Task: estimate the PET-OMat-S (machine-learned potential) result for MgHg₃Se₂Te₂ [P3m1].
Answer: formation energy -0.34 eV per atom